When Ti0.65Pb0.19Nb0.16O1.89 glass is calculated with r2SCAN (remark: a learned potential made the glass), the static dielectric constant is 32.842.